Relaxed structures from a DFT study of Ge on La's site in La2O3 (P-3m1)

They can include metastable forms, forms that only their symmetry keeps from distorting, and reference structures, such as a clean host or a free molecule. Many lattices were held, and may come from another functional. Learned potentials proposed many of the starting structures, and made any amorphous part.

A supercell with the defect (1 Ge, 47 La and 72 O atoms, charge -3), relaxed in r2SCAN:
120
Lattice="0 13.6321 0 11.8057 -6.816 0 0 -6.816 -12.254" pbc="T T T"
O 9.847 -10.2 -12.207
O 1.975 -3.44 -12.207
O 5.89 -3.388 -12.211
O 0.046 -0.11 -12.233
O 2.006 3.064 -12.23
O 11.621 -13.414 -12.074
O 4.134 -6.619 -12.11
La 1.958 5.725 -10.908
La 5.844 -7.9 -10.778
La 7.883 -4.511 -10.778
La 9.89 -1.077 -10.788
La 0.061 2.249 -10.786
La 3.876 2.264 -10.77
La 7.855 2.292 -10.766
La 11.794 -11.365 -10.693
La 9.859 -7.988 -10.749
La 3.957 -4.542 -10.694
La 1.964 -1.185 -10.684
La 5.879 -1.158 -10.735
O 7.838 -9.065 -10.152
O 9.851 -5.691 -10.196
O 7.894 -2.243 -10.154
O 5.881 1.132 -10.164
O 0.047 4.551 -10.183
O 3.877 4.566 -10.162
O 1.977 -5.699 -10.062
O 11.799 -9.086 -9.996
O 5.952 -5.631 -10.037
O 3.938 -2.265 -10
O 1.967 1.05 -10.003
O 9.792 1.187 -10.03
O 7.903 -4.505 -8.393
O 9.879 -1.119 -8.356
O 0.033 2.297 -8.359
O 7.841 2.3 -8.386
O 9.826 -7.961 -8.338
O 5.855 -7.933 -8.343
O 5.909 -1.15 -8.311
O 3.892 2.308 -8.344
O 1.961 5.669 -8.287
O 0.013 -4.529 -8.203
O 3.934 -4.527 -8.203
O 1.962 -1.185 -8.213
La 9.856 -5.662 -7.698
La 7.897 -2.268 -7.68
La 5.881 1.163 -7.689
La 0.001 4.542 -7.688
La 3.924 4.547 -7.685
La 7.848 4.545 -7.678
La 5.961 -5.643 -7.639
La 1.966 1.091 -7.558
La 9.792 1.176 -7.631
La 1.97 7.913 -7.631
La 11.771 -9.044 -7.525
La 3.95 -2.229 -7.499
O 11.492 -6.626 -6.26
O 4.228 0.213 -6.265
O 9.654 3.374 -6.29
O 7.838 -6.781 -6.183
O 6.095 -3.455 -6.231
O 9.779 -3.354 -6.178
O 7.896 0.025 -6.168
O 5.963 3.461 -6.176
O 11.796 -0.092 -6.105
O 1.957 3.342 -6.128
O 3.942 6.753 -6.096
O 1.999 -3.635 -6.003
La 5.94 -1.054 -4.681
La 9.799 -7.869 -4.643
La 3.903 -4.732 -4.611
La 7.855 -4.5 -4.628
La 9.849 -1.168 -4.632
La 0.025 2.175 -4.595
La 3.911 2.175 -4.602
La 7.905 2.319 -4.62
La 1.959 5.527 -4.625
La 5.893 5.64 -4.636
La 0.056 8.952 -4.567
Ge 2.095 -2.158 -4.533
O 4.07 -2.355 -4.291
O 11.766 -2.335 -3.95
O 9.806 1.093 -3.956
O 11.33 4.28 -3.991
O 3.967 4.482 -3.962
O 5.951 7.905 -3.96
O 9.792 -5.624 -3.914
O 7.855 -2.233 -3.947
O 5.96 1.173 -3.938
O 7.87 4.581 -3.942
O 1.986 7.733 -3.933
O 1.97 1.262 -3.827
O 9.814 -1.157 -2.15
O 5.798 -1.138 -2.233
O 1.968 5.546 -2.173
O 5.914 5.662 -2.155
O 3.981 8.979 -2.213
O 7.837 -4.487 -2.142
O 11.778 -4.55 -2.125
O 11.792 2.108 -2.144
O 3.974 2.263 -2.139
O 7.891 2.315 -2.149
O 9.865 5.744 -2.134
La 3.868 -2.384 -1.671
La 0.01 11.246 -1.701
La 9.821 -5.642 -1.473
La 11.781 -2.292 -1.496
La 7.791 -2.233 -1.519
La 5.909 1.138 -1.495
La 9.8 1.112 -1.501
La 1.969 1.195 -1.5
La 3.96 4.518 -1.501
La 7.926 4.575 -1.508
La 1.988 7.854 -1.512
La 5.938 7.93 -1.499
O 1.958 -1.128 -1.238
O 5.813 -3.379 -0.087
O 7.798 0.001 -0.08
O 9.88 3.414 -0.089
O 3.907 6.74 -0.005
O 7.885 6.857 -0.032

A supercell with the defect (1 Ge, 95 La and 144 O atoms, charge -3), relaxed in r2SCAN:
240
Lattice="-11.8057 0 -12.254 11.8057 0 -12.254 -11.8057 -13.6321 0" pbc="T T T"
La -5.898 -7.936 -22.994
La -3.915 -4.541 -23.024
La -1.929 -1.104 -23.039
O -9.832 -12.507 -22.374
O -3.925 -2.273 -22.378
O 0.045 -2.271 -22.41
O -7.861 -9.07 -22.338
O -5.902 -5.657 -22.333
O -5.896 -7.941 -20.555
O -3.887 -4.557 -20.614
O -1.934 -1.139 -20.576
O -11.805 -11.366 -20.541
O -7.87 -11.363 -20.541
O -9.831 -7.967 -20.546
O 1.96 -1.125 -20.545
La -13.793 -12.496 -19.893
La -9.836 -12.506 -19.917
La -11.823 -9.078 -19.898
La -7.85 -9.085 -19.898
La -3.915 -9.07 -19.895
La -1.945 -5.683 -19.917
La -5.867 -5.645 -19.889
La -3.924 -2.292 -19.922
La 0.019 -2.267 -19.935
O -5.716 -3.473 -18.479
O -15.701 -13.625 -18.381
O -13.778 -10.221 -18.373
O -9.838 -10.246 -18.353
O -5.897 -10.216 -18.373
O -11.818 -6.893 -18.385
O -7.843 -6.869 -18.369
O -3.906 -6.806 -18.411
O -0.003 -6.807 -18.378
O -1.964 -3.413 -18.376
O 1.963 -3.409 -18.37
O 0.003 -0.007 -18.357
O 3.922 -0.007 -18.362
La -11.809 -11.395 -16.873
La -7.87 -11.394 -16.872
La -15.734 -11.345 -16.87
La -3.943 -11.346 -16.866
La -9.842 -8.071 -16.864
La -13.779 -7.973 -16.875
La -5.891 -7.981 -16.875
La -1.951 -7.953 -16.877
La -7.892 -4.708 -16.865
La -3.922 -4.528 -16.882
La 0.006 -4.545 -16.878
La -5.857 -1.071 -16.92
La -1.96 -1.141 -16.876
La 1.965 -1.15 -16.883
La 5.889 -1.139 -16.878
O -7.744 -2.334 -16.555
O -17.669 -12.47 -16.184
O -13.778 -12.504 -16.203
O -9.84 -12.513 -16.205
O -5.902 -12.503 -16.204
O -15.754 -9.081 -16.209
O -11.838 -9.134 -16.194
O -7.84 -9.131 -16.198
O -3.919 -9.08 -16.208
O 0.003 -9.099 -16.22
O -9.818 -5.874 -16.189
O -5.845 -5.723 -16.215
O -1.956 -5.678 -16.208
O 1.969 -5.693 -16.216
O -3.925 -2.255 -16.201
O -0.005 -2.277 -16.205
O 3.933 -2.279 -16.209
O -7.813 -4.63 -14.47
O -5.977 -1.155 -14.476
O -11.806 -11.395 -14.413
O -7.875 -11.391 -14.415
O -15.713 -11.344 -14.414
O -3.974 -11.334 -14.41
O -9.837 -8.065 -14.394
O -13.78 -7.971 -14.415
O -5.896 -7.968 -14.417
O -1.957 -7.941 -14.424
O 1.97 -7.949 -14.426
O -11.826 -4.685 -14.399
O -3.917 -4.523 -14.407
O 0.013 -4.542 -14.43
O 3.926 -4.544 -14.432
O 1.966 -1.156 -14.436
O -1.977 -1.142 -14.413
O 5.898 -1.138 -14.414
La -11.791 -2.364 -13.954
La -7.937 -2.362 -13.921
La -9.839 -12.528 -13.753
La -15.751 -9.088 -13.756
La -7.848 -9.12 -13.75
La -3.924 -9.082 -13.752
La 0.001 -9.08 -13.763
La -13.81 -5.699 -13.762
La -9.816 -5.737 -13.772
La -5.865 -5.694 -13.762
La -1.951 -5.669 -13.762
La 1.97 -5.68 -13.756
La -3.982 -2.251 -13.775
La -0.006 -2.271 -13.756
La 3.937 -2.272 -13.756
La 7.895 -2.25 -13.766
La -17.696 -12.507 -13.748
La -13.78 -12.506 -13.749
La -5.901 -12.505 -13.745
La -1.989 -12.476 -13.729
La -11.825 -9.122 -13.748
O -9.844 -1.106 -13.519
O -3.952 -13.613 -12.262
O -13.77 -10.215 -12.26
O -5.914 -10.213 -12.255
O 1.976 -10.193 -12.271
O -7.874 -6.855 -12.253
O -15.763 -6.808 -12.265
O -3.914 -6.803 -12.267
O 0.009 -6.796 -12.257
O 3.93 -6.801 -12.255
O -13.755 -3.433 -12.301
O -5.957 -3.412 -12.314
O -3.97 -0.012 -12.305
O 0.019 -0.04 -12.261
O 3.911 -0.035 -12.256
O -9.84 -10.298 -12.206
O -17.681 -10.198 -12.24
O -1.999 -10.185 -12.236
O -11.787 -6.886 -12.223
O -9.795 -3.708 -12.231
O -1.928 -3.409 -12.239
O 1.967 -3.411 -12.228
O 5.861 -3.406 -12.237
O -19.459 -13.47 -12.125
O -0.201 -13.448 -12.097
La -9.847 -1.105 -10.918
La -13.745 -7.956 -10.752
La -5.929 -7.953 -10.75
La -11.765 -4.554 -10.791
La -7.906 -4.547 -10.774
La -3.947 -4.547 -10.767
La -5.949 -1.109 -10.774
La -19.645 -11.377 -10.748
La -11.776 -11.382 -10.728
La -7.908 -11.374 -10.728
La -0.026 -11.378 -10.744
La -15.738 -11.336 -10.74
La -3.95 -11.342 -10.735
La -9.846 -7.97 -10.734
La 1.972 -7.954 -10.741
La -1.971 -7.94 -10.737
La 0.004 -4.52 -10.7
La 3.938 -4.514 -10.694
La -1.967 -1.16 -10.742
La 1.97 -1.159 -10.694
La 5.894 -1.152 -10.725
O -13.776 -12.504 -10.136
O -5.917 -12.498 -10.112
O -15.73 -9.064 -10.095
O -11.803 -9.109 -10.077
O -7.877 -9.096 -10.084
O -3.949 -9.062 -10.093
O -0.003 -9.064 -10.085
O -13.752 -5.686 -10.124
O -5.915 -5.684 -10.121
O -1.963 -5.657 -10.078
O 1.97 -5.678 -10.056
O -7.925 -2.26 -10.139
O -3.952 -2.28 -10.131
O -17.664 -12.475 -10.039
O -9.841 -12.545 -10.04
O -2.015 -12.474 -10.039
O -9.839 -5.733 -10.034
O -0.005 -2.266 -10.031
O 3.933 -2.265 -10.025
O -3.979 -4.561 -8.362
O -11.773 -11.356 -8.322
O -15.76 -11.316 -8.314
O -7.912 -11.344 -8.325
O -3.916 -11.318 -8.307
O -9.841 -7.976 -8.268
O -13.749 -7.945 -8.317
O -5.926 -7.942 -8.314
O -1.974 -7.942 -8.303
O -11.793 -4.535 -8.312
O -7.882 -4.535 -8.3
O -1.989 -1.157 -8.327
O 5.916 -1.162 -8.296
O -5.941 -1.139 -8.317
O 0.01 -4.513 -8.232
O 3.937 -4.515 -8.224
O 1.964 -1.167 -8.242
La -13.767 -12.484 -7.66
La -5.918 -12.475 -7.657
La -5.917 -5.679 -7.657
La -7.896 -2.263 -7.677
La -3.946 -2.295 -7.668
La -17.686 -12.498 -7.637
La -11.804 -9.123 -7.625
La -7.875 -9.114 -7.628
La -3.952 -9.067 -7.64
La -9.839 -5.698 -7.633
La 1.968 -5.694 -7.623
La -1.993 -5.64 -7.627
La -9.837 -12.548 -7.53
La -0.028 -2.212 -7.526
La 3.94 -2.214 -7.489
O -12.115 -13.456 -6.267
O -7.588 -13.425 -6.271
O -2.145 -3.454 -6.286
O -13.807 -10.177 -6.164
O -5.869 -10.176 -6.161
O -3.956 -6.806 -6.155
O -15.8 -13.609 -6.141
O -9.841 -10.257 -6.135
O -7.87 -6.811 -6.121
O -5.905 -3.415 -6.125
O 1.996 -3.628 -6.02
La -11.78 -11.429 -4.589
La -7.897 -11.429 -4.595
La -9.837 -7.972 -4.614
La -5.916 -7.952 -4.624
La 0.046 -4.657 -4.566
La -7.871 -4.546 -4.626
La -3.931 -4.521 -4.618
La -2.017 -1.068 -4.635
Ge 2.088 -2.139 -4.544
O -7.873 -9.099 -3.967
O -5.905 -5.675 -3.958
O -2.009 -5.72 -3.962
O -0.464 -2.517 -3.988
O -13.809 -12.448 -3.913
O -3.962 -2.252 -3.946
O -9.838 -12.359 -3.838
O -5.911 -7.942 -2.172
O -3.952 -4.527 -2.157
O -11.841 -11.335 -2.124
O -7.827 -11.343 -2.132
O -1.968 -1.09 -2.13
La -9.839 -12.426 -1.52
La -7.867 -9.087 -1.512
La -5.917 -5.671 -1.509

A supercell with the defect (1 Ge, 95 La and 144 O atoms, charge +1), relaxed in r2SCAN:
240
Lattice="-11.8057 0 -12.254 11.8057 0 -12.254 -11.8057 -13.6321 0" pbc="T T T"
La -5.886 -7.937 -22.96
La -3.942 -4.532 -23.006
La -1.989 -1.129 -23.006
O -3.952 -2.262 -22.359
O -0.013 -2.248 -22.355
O -9.839 -12.529 -22.29
O -7.863 -9.098 -22.329
O -5.9 -5.677 -22.316
O -3.965 -4.514 -20.57
O -1.982 -1.139 -20.551
O -11.808 -11.375 -20.522
O -7.867 -11.375 -20.522
O -9.837 -7.962 -20.531
O -5.892 -7.946 -20.525
O 1.968 -1.183 -20.501
La -13.797 -12.494 -19.868
La -11.814 -9.098 -19.863
La -7.86 -9.098 -19.863
La -3.928 -9.071 -19.889
La -5.9 -5.664 -19.871
La -1.966 -5.684 -19.929
La -3.957 -2.267 -19.894
La -0.034 -2.278 -19.899
La -9.838 -12.522 -19.85
O -0.306 -6.645 -18.487
O -15.751 -13.629 -18.381
O -13.776 -10.225 -18.38
O -9.838 -10.234 -18.375
O -5.9 -10.225 -18.38
O -7.876 -6.815 -18.383
O -3.893 -6.818 -18.366
O -5.904 -3.408 -18.383
O -1.947 -3.429 -18.364
O -0.013 -0.011 -18.368
O 3.948 -0.012 -18.367
O 1.972 -3.58 -18.271
La -15.765 -11.35 -16.863
La -11.81 -11.372 -16.86
La -7.867 -11.372 -16.861
La -3.912 -11.351 -16.864
La -13.79 -7.956 -16.866
La -9.837 -7.957 -16.868
La -5.886 -7.955 -16.866
La -1.909 -7.904 -16.914
La -0.011 -4.62 -16.913
La -7.87 -4.546 -16.863
La -3.931 -4.539 -16.863
La 1.968 -1.173 -16.862
La -5.909 -1.118 -16.872
La -1.961 -1.146 -16.87
La 5.895 -1.147 -16.871
O 1.964 -6.203 -16.349
O -17.745 -12.473 -16.227
O -13.794 -12.494 -16.211
O -9.838 -12.524 -16.21
O -5.883 -12.494 -16.211
O -15.775 -9.069 -16.229
O -11.815 -9.092 -16.215
O -7.861 -9.092 -16.214
O -3.902 -9.069 -16.229
O -9.838 -5.682 -16.208
O -5.898 -5.681 -16.209
O -1.982 -5.671 -16.159
O -7.871 -2.271 -16.209
O -3.942 -2.266 -16.211
O -0.003 -2.316 -16.226
O 3.938 -2.316 -16.224
O -1.875 -8.004 -14.482
O 0.09 -4.601 -14.475
O 3.847 -4.602 -14.473
O -11.806 -11.368 -14.42
O -7.87 -11.369 -14.42
O -15.757 -11.349 -14.43
O -3.92 -11.349 -14.431
O -13.789 -7.955 -14.422
O -9.838 -7.959 -14.436
O -5.887 -7.954 -14.422
O -11.811 -4.543 -14.416
O -7.866 -4.543 -14.417
O -3.934 -4.541 -14.408
O 1.968 -1.161 -14.429
O -9.838 -1.138 -14.4
O -5.908 -1.117 -14.429
O -1.959 -1.144 -14.428
O 5.896 -1.144 -14.428
O 1.967 -7.956 -14.269
La -17.732 -12.479 -13.786
La -13.782 -12.499 -13.769
La -9.838 -12.51 -13.76
La -5.895 -12.499 -13.769
La -1.945 -12.479 -13.786
La -15.766 -9.071 -13.787
La -11.804 -9.088 -13.768
La -7.873 -9.088 -13.767
La -3.91 -9.069 -13.788
La -13.776 -5.68 -13.759
La -9.838 -5.692 -13.761
La -5.9 -5.679 -13.758
La -1.956 -5.691 -13.762
La -11.811 -2.273 -13.762
La -7.865 -2.273 -13.763
La -3.944 -2.266 -13.771
La -0.004 -2.299 -13.789
La 3.94 -2.299 -13.788
La 7.88 -2.266 -13.771
La -0.048 -9.118 -13.588
La 1.968 -5.631 -13.588
O -19.683 -13.566 -12.273
O -15.743 -13.619 -12.265
O -3.932 -13.619 -12.266
O 0.004 -13.566 -12.275
O -17.753 -10.205 -12.279
O -9.838 -10.215 -12.266
O -1.923 -10.205 -12.278
O -15.823 -6.843 -12.299
O -11.794 -6.828 -12.271
O -7.883 -6.827 -12.271
O -3.853 -6.845 -12.3
O 1.968 -3.457 -12.273
O -13.783 -3.38 -12.268
O -5.893 -3.38 -12.268
O -1.921 -3.446 -12.282
O 5.857 -3.445 -12.28
O -0.007 -0.026 -12.265
O 3.943 -0.027 -12.265
O -13.78 -10.227 -12.242
O -5.895 -10.227 -12.242
O 1.97 -10.238 -12.223
O -0.01 -6.822 -12.239
O 3.945 -6.823 -12.239
O -9.838 -3.413 -12.232
La -3.929 -4.532 -10.752
La -5.882 -1.129 -10.752
La -1.948 -1.128 -10.759
La 1.968 -1.136 -10.753
La 5.883 -1.128 -10.759
La -19.679 -11.394 -10.69
La -15.724 -11.363 -10.74
La -3.953 -11.362 -10.741
La 0.002 -11.394 -10.69
La -11.808 -11.345 -10.749
La -7.869 -11.345 -10.749
La -13.76 -7.978 -10.749
La -9.838 -7.952 -10.731
La -5.917 -7.978 -10.748
La 1.968 -7.964 -10.675
La -1.984 -7.937 -10.705
La -11.792 -4.545 -10.747
La -7.884 -4.545 -10.749
La -0.019 -4.538 -10.709
La 3.954 -4.538 -10.709
La -9.838 -1.154 -10.731
O -17.689 -12.488 -10.067
O -13.778 -12.506 -10.092
O -9.838 -12.5 -10.13
O -5.898 -12.506 -10.092
O -1.988 -12.487 -10.066
O -15.753 -9.098 -10.085
O -11.791 -9.079 -10.074
O -7.886 -9.08 -10.075
O -3.924 -9.097 -10.084
O -0.007 -9.099 -10.075
O -13.785 -5.686 -10.149
O -9.838 -5.697 -10.073
O -5.89 -5.687 -10.15
O -1.972 -5.676 -10.063
O 1.967 -5.685 -10.091
O -3.918 -2.262 -10.105
O 0 -2.277 -10.085
O 3.935 -2.277 -10.084
O -7.858 -2.249 -10.102
O -15.707 -11.347 -8.261
O -11.837 -11.344 -8.333
O -7.838 -11.344 -8.332
O -3.969 -11.346 -8.26
O -13.778 -7.991 -8.338
O -5.899 -7.991 -8.337
O -1.977 -7.946 -8.271
O -11.78 -4.517 -8.336
O -7.894 -4.519 -8.338
O -3.906 -4.514 -8.316
O 0.001 -4.545 -8.284
O 3.933 -4.545 -8.283
O 1.968 -1.175 -8.313
O -5.888 -1.139 -8.297
O -1.951 -1.131 -8.297
O 5.886 -1.131 -8.296
O -9.838 -7.952 -8.228
La -9.838 -12.491 -7.669
La -5.904 -5.684 -7.675
La -17.684 -12.495 -7.614
La -13.748 -12.507 -7.642
La -5.927 -12.508 -7.643
La -11.794 -9.08 -7.592
La -7.882 -9.08 -7.591
La -3.942 -9.071 -7.634
La -9.837 -5.691 -7.596
La -1.971 -5.664 -7.615
La 1.967 -5.683 -7.614
La -7.837 -2.281 -7.646
La -3.914 -2.267 -7.639
La 0.01 -2.276 -7.63
La 3.925 -2.276 -7.629
O -9.838 -10.579 -6.219
O -7.567 -6.643 -6.233
O -15.73 -13.629 -6.127
O -11.794 -13.6 -6.108
O -7.883 -13.599 -6.108
O -3.977 -6.819 -6.111
O 0.005 -6.814 -6.129
O -5.925 -3.429 -6.11
O -1.967 -3.408 -6.129
O 1.967 -3.415 -6.123
O -13.632 -10.14 -6.03
O -6.043 -10.139 -6.029
La -11.731 -11.334 -4.654
La -7.944 -11.334 -4.656
La -5.961 -7.903 -4.659
La -7.861 -4.62 -4.658
La -3.941 -4.539 -4.609
La -0.001 -4.546 -4.608
La -1.96 -1.119 -4.618
La 1.967 -1.134 -4.605
O -11.358 -8.835 -4.094
O -8.318 -8.834 -4.093
O -13.737 -12.473 -3.972
O -1.973 -5.682 -3.955
O -3.929 -2.266 -3.957
O 0 -2.271 -3.954
O -9.838 -12.517 -3.898
O -5.889 -5.671 -3.905
Ge -9.839 -7.957 -3.829
O -11.798 -11.262 -2.217
O -7.877 -11.262 -2.219
O -5.993 -8.004 -2.227
O -3.937 -4.541 -2.154
O -1.962 -1.118 -2.175
La -9.838 -12.485 -1.499
La -5.914 -5.692 -1.508
La -7.823 -9.117 -1.334
